1. gas-phase reaction BMe3(PMe3) → BMe3 + PMe3: a collision-limit estimate on CCSD(T)//PBE0-D3(BJ) (remark: not checked against measurements) log10 of an upper bound on the high-pressure rate constant in s⁻¹ (200 °C) 11.5, log10 of an upper bound on the high-pressure rate constant in s⁻¹ (300 °C) 12.8
2. gas-phase reaction [InMe2(NEtMe)]2 → 2 InMe2(NEtMe): a collision-limit estimate on PBE0-D3(BJ) (remark: not checked against measurements) log10 of an upper bound on the high-pressure rate constant in s⁻¹ (200 °C) -0.3, log10 of an upper bound on the high-pressure rate constant in s⁻¹ (300 °C) 3.3, log10 of an upper bound on the high-pressure rate constant in s⁻¹ (400 °C) 5.9
3. gas-phase reaction BH3(CO) → BH3 + CO: a collision-limit estimate on PBE0-D3(BJ) (remark: not checked against measurements) log10 of an upper bound on the high-pressure rate constant in s⁻¹ (200 °C) 1.2, log10 of an upper bound on the high-pressure rate constant in s⁻¹ (300 °C) 4.0, log10 of an upper bound on the high-pressure rate constant in s⁻¹ (400 °C) 5.9
4. gas-phase reaction Sr(NH2)2 → Sr(NH2) + NH2: a collision-limit estimate on ωB97M-V//PBE0-D3(BJ) (remark: not checked against measurements) log10 of an upper bound on the high-pressure rate constant in s⁻¹ (200 °C) -17.5, log10 of an upper bound on the high-pressure rate constant in s⁻¹ (300 °C) -11.6, log10 of an upper bound on the high-pressure rate constant in s⁻¹ (400 °C) -7.4
5. gas-phase reaction SnCl → Sn + Cl: a collision-limit estimate on ωB97M-V//PBE0-D3(BJ) (remark: not checked against measurements; spin-orbit coupling is treated only roughly) log10 of an upper bound on the high-pressure rate constant in s⁻¹ (200 °C) -26.2, log10 of an upper bound on the high-pressure rate constant in s⁻¹ (300 °C) -19.2, log10 of an upper bound on the high-pressure rate constant in s⁻¹ (400 °C) -14.3
6. the gas-phase reaction Cu(OH) → Cu + OH: a collision-limit estimate on ωB97M(2)//PBE0-D3(BJ) (remark: not checked against measurements) log10 of an upper bound on the high-pressure rate constant in s⁻¹ (200 °C) -19.6, log10 of an upper bound on the high-pressure rate constant in s⁻¹ (300 °C) -13.5, log10 of an upper bound on the high-pressure rate constant in s⁻¹ (400 °C) -9.2
7. gas-phase reaction Ti(NH2)3(NMe2) → Ti(NH2)3 + NMe2: a collision-limit estimate on ωB97M-V//PBE0-D3(BJ) (remark: not checked against measurements; unsure, as CCSD(T) disagrees) log10 of an upper bound on the high-pressure rate constant in s⁻¹ (200 °C) -13.3, log10 of an upper bound on the high-pressure rate constant in s⁻¹ (300 °C) -7.6, log10 of an upper bound on the high-pressure rate constant in s⁻¹ (400 °C) -3.7
8. gas-phase reaction Ti(SiMe3)(OMe)3 → Ti(OMe)3 + SiMe3: a collision-limit estimate on ωB97M(2)//PBE0-D3(BJ) (remark: not checked against measurements) log10 of an upper bound on the high-pressure rate constant in s⁻¹ (200 °C) -1.5, log10 of an upper bound on the high-pressure rate constant in s⁻¹ (300 °C) 2.5, log10 of an upper bound on the high-pressure rate constant in s⁻¹ (400 °C) 5.2
9. the gas-phase reaction PtCp2 → PtCp + Cp: a collision-limit estimate on r²SCAN-D4//PBE0-D3(BJ) (remark: not checked against measurements) log10 of an upper bound on the high-pressure rate constant in s⁻¹ (200 °C) -13.5, log10 of an upper bound on the high-pressure rate constant in s⁻¹ (300 °C) -7.5, log10 of an upper bound on the high-pressure rate constant in s⁻¹ (400 °C) -3.3
10. gas-phase reaction GeH2I2 → GeHI2 + H: a collision-limit estimate on ωB97M-V//PBE0-D3(BJ) (remark: not checked against measurements) log10 of an upper bound on the high-pressure rate constant in s⁻¹ (200 °C) -17.8, log10 of an upper bound on the high-pressure rate constant in s⁻¹ (300 °C) -11.7, log10 of an upper bound on the high-pressure rate constant in s⁻¹ (400 °C) -7.4
11. gas-phase reaction Pb(NEtMe)4 → Pb(NEtMe)3 + NEtMe: a collision-limit estimate on r²SCAN-D4//PBE0-D3(BJ) (remark: not checked against measurements; at the collision or kT/h limit) log10 of an upper bound on the high-pressure rate constant in s⁻¹ (200 °C) 13.0, log10 of an upper bound on the high-pressure rate constant in s⁻¹ (300 °C) 13.1, log10 of an upper bound on the high-pressure rate constant in s⁻¹ (400 °C) 13.1
12. the gas-phase reaction GeCl2(OH2) → GeCl2 + H2O: a collision-limit estimate on ωB97M(2)//PBE0-D3(BJ) (remark: not checked against measurements) log10 of an upper bound on the high-pressure rate constant in s⁻¹ (200 °C) 11.1, log10 of an upper bound on the high-pressure rate constant in s⁻¹ (300 °C) 12.1, log10 of an upper bound on the high-pressure rate constant in s⁻¹ (400 °C) 12.7
13. the gas-phase reaction AsMe2(tBu) → AsMe2 + tBu: a collision-limit estimate on ωB97M(2)//PBE0-D3(BJ) (remark: not checked against measurements) log10 of an upper bound on the high-pressure rate constant in s⁻¹ (200 °C) -7.5, log10 of an upper bound on the high-pressure rate constant in s⁻¹ (300 °C) -2.7, log10 of an upper bound on the high-pressure rate constant in s⁻¹ (400 °C) 0.6
14. gas-phase reaction BH2(OtBu) → BH(OtBu) + H: a collision-limit estimate on ωB97M(2)//PBE0-D3(BJ) (remark: not checked against measurements) log10 of an upper bound on the high-pressure rate constant in s⁻¹ (200 °C) -30.8, log10 of an upper bound on the high-pressure rate constant in s⁻¹ (300 °C) -22.5, log10 of an upper bound on the high-pressure rate constant in s⁻¹ (400 °C) -16.6
15. gas-phase reaction NbMeF4 → NbF4 + Me: a collision-limit estimate on CCSD(T)//PBE0-D3(BJ) (remark: not checked against measurements) log10 of an upper bound on the high-pressure rate constant in s⁻¹ (200 °C) -7.5, log10 of an upper bound on the high-pressure rate constant in s⁻¹ (300 °C) -3.0, log10 of an upper bound on the high-pressure rate constant in s⁻¹ (400 °C) 0.1
16. gas-phase reaction GaMe(OMe)2 → GaMe(OMe) + OMe: a collision-limit estimate on ωB97M(2)//PBE0-D3(BJ) (remark: not checked against measurements) log10 of an upper bound on the high-pressure rate constant in s⁻¹ (200 °C) -23.2, log10 of an upper bound on the high-pressure rate constant in s⁻¹ (300 °C) -15.9, log10 of an upper bound on the high-pressure rate constant in s⁻¹ (400 °C) -10.7
17. the gas-phase reaction W(NtBu)2F2 → W(NtBu)2F + F: a collision-limit estimate on ωB97M(2)//PBE0-D3(BJ) (remark: not checked against measurements) log10 of an upper bound on the high-pressure rate constant in s⁻¹ (200 °C) -43.9, log10 of an upper bound on the high-pressure rate constant in s⁻¹ (300 °C) -33.0, log10 of an upper bound on the high-pressure rate constant in s⁻¹ (400 °C) -25.4
18. gas-phase reaction GeF4(SMe2) → GeF4 + Me2S: a collision-limit estimate on ωB97M-V//PBE0-D3(BJ) (remark: not checked against measurements) log10 of an upper bound on the high-pressure rate constant in s⁻¹ (200 °C) 12.7
19. gas-phase reaction Sn(dmae)2 → Sn(dmae) + dmae, dmae: 2-dimethylaminoethoxo: a collision-limit estimate on PBE0-D3(BJ) (remark: not checked against measurements) log10 of an upper bound on the high-pressure rate constant in s⁻¹ (200 °C) -18.4, log10 of an upper bound on the high-pressure rate constant in s⁻¹ (300 °C) -11.4, log10 of an upper bound on the high-pressure rate constant in s⁻¹ (400 °C) -6.5
20. gas-phase reaction ZrI(OMe)3 → ZrI(OMe)2 + OMe: a collision-limit estimate on ωB97M-V//PBE0-D3(BJ) (remark: not checked against measurements) log10 of an upper bound on the high-pressure rate constant in s⁻¹ (200 °C) -32.6, log10 of an upper bound on the high-pressure rate constant in s⁻¹ (300 °C) -23.5, log10 of an upper bound on the high-pressure rate constant in s⁻¹ (400 °C) -17.1
21. gas-phase reaction Ti(SH)4 → Ti(SH)3 + SH: a collision-limit estimate on ωB97M-V//PBE0-D3(BJ) (remark: not checked against measurements; unsure, as CCSD(T) disagrees) log10 of an upper bound on the high-pressure rate constant in s⁻¹ (200 °C) -11.5, log10 of an upper bound on the high-pressure rate constant in s⁻¹ (300 °C) -6.2, log10 of an upper bound on the high-pressure rate constant in s⁻¹ (400 °C) -2.5
22. gas-phase reaction TaF5(AsH3) → TaF5 + AsH3: a collision-limit estimate on PBE0-D3(BJ) (remark: not checked against measurements) log10 of an upper bound on the high-pressure rate constant in s⁻¹ (200 °C) 12.9
23. gas-phase reaction [Ga(NEt2)3]2 → 2 Ga(NEt2)3: a collision-limit estimate on ωB97M-V//PBE0-D3(BJ) (remark: not checked against measurements) log10 of an upper bound on the high-pressure rate constant in s⁻¹ (200 °C) 5.2, log10 of an upper bound on the high-pressure rate constant in s⁻¹ (300 °C) 8.1, log10 of an upper bound on the high-pressure rate constant in s⁻¹ (400 °C) 10.0
24. gas-phase reaction PtMe2(PMe3)2 → PtMe2(PMe3) + PMe3: a collision-limit estimate on ωB97M-V//PBE0-D3(BJ) (remark: not checked against measurements) log10 of an upper bound on the high-pressure rate constant in s⁻¹ (200 °C) -0.6, log10 of an upper bound on the high-pressure rate constant in s⁻¹ (300 °C) 3.0, log10 of an upper bound on the high-pressure rate constant in s⁻¹ (400 °C) 5.5
25. gas-phase reaction ReO3Br → ReO3 + Br: a collision-limit estimate on PBE0-D3(BJ) (remark: not checked against measurements) log10 of an upper bound on the high-pressure rate constant in s⁻¹ (200 °C) -21.3, log10 of an upper bound on the high-pressure rate constant in s⁻¹ (300 °C) -14.7, log10 of an upper bound on the high-pressure rate constant in s⁻¹ (400 °C) -10.0
26. gas-phase reaction BF3(OMe2) → BF3 + Me2O: a collision-limit estimate on ωB97M-V//PBE0-D3(BJ) (remark: not checked against measurements) log10 of an upper bound on the high-pressure rate constant in s⁻¹ (200 °C) 11.3, log10 of an upper bound on the high-pressure rate constant in s⁻¹ (300 °C) 12.4
27. gas-phase reaction GeMe(OMe)3 → GeMe(OMe)2 + OMe: a collision-limit estimate on ωB97M-V//PBE0-D3(BJ) (remark: not checked against measurements) log10 of an upper bound on the high-pressure rate constant in s⁻¹ (200 °C) -22.6, log10 of an upper bound on the high-pressure rate constant in s⁻¹ (300 °C) -15.3, log10 of an upper bound on the high-pressure rate constant in s⁻¹ (400 °C) -10.1
28. gas-phase reaction [V(SH)4]2 → 2 V(SH)4: a collision-limit estimate on CCSD(T)//PBE0-D3(BJ) (remark: not checked against measurements; a ground state's spin is unsure; a large T1 diagnostic) log10 of an upper bound on the high-pressure rate constant in s⁻¹ (200 °C) 9.6, log10 of an upper bound on the high-pressure rate constant in s⁻¹ (300 °C) 11.5, log10 of an upper bound on the high-pressure rate constant in s⁻¹ (400 °C) 12.8
29. gas-phase reaction BiH3 → BiH2 + H: a collision-limit estimate on CCSD(T)//PBE0-D3(BJ) (remark: not checked against measurements) log10 of an upper bound on the high-pressure rate constant in s⁻¹ (200 °C) -10.5, log10 of an upper bound on the high-pressure rate constant in s⁻¹ (300 °C) -5.7, log10 of an upper bound on the high-pressure rate constant in s⁻¹ (400 °C) -2.4
30. gas-phase reaction Hf(GeH3)Cl3 → HfCl3 + GeH3: a collision-limit estimate on r²SCAN-D4//PBE0-D3(BJ) (remark: not checked against measurements) log10 of an upper bound on the high-pressure rate constant in s⁻¹ (200 °C) -8.7, log10 of an upper bound on the high-pressure rate constant in s⁻¹ (300 °C) -4.1, log10 of an upper bound on the high-pressure rate constant in s⁻¹ (400 °C) -0.8
31. gas-phase reaction Cu(acac)(SMe2) → Cu(acac) + Me2S, acac: acetylacetonato: a collision-limit estimate on r²SCAN-D4//PBE0-D3(BJ) (remark: not checked against measurements) log10 of an upper bound on the high-pressure rate constant in s⁻¹ (200 °C) 1.2, log10 of an upper bound on the high-pressure rate constant in s⁻¹ (300 °C) 4.1, log10 of an upper bound on the high-pressure rate constant in s⁻¹ (400 °C) 6.2
32. gas-phase reaction Cr(CO)5(NCMe) → Cr(CO)4(NCMe) + CO, NCMe: acetonitrile: a collision-limit estimate on ωB97M(2)//PBE0-D3(BJ) (remark: not checked against measurements) log10 of an upper bound on the high-pressure rate constant in s⁻¹ (200 °C) 1.0, log10 of an upper bound on the high-pressure rate constant in s⁻¹ (300 °C) 4.2, log10 of an upper bound on the high-pressure rate constant in s⁻¹ (400 °C) 6.4